| Formula | Case | Functional | Remark | ⁴⁷Ti Fermi contact term a_iso [MHz] | Dipolar hyperfine constant T for ⁴⁷Ti (A∥ = a_iso + 2T) [MHz] |
|---|---|---|---|---|---|
| rutile TiO2 | Co on the Ti site, charge +1, spin 1, about C1 symmetry, nucleus: Ti with 6 O at 1.82 to 2.17 Å, 2.17 Å from the atom with the most spin | DD-PBE0 on HSE06 geometries | hardly checked against measurements for such a metal; this charge is never the stable one | 1.11 | -0.10 |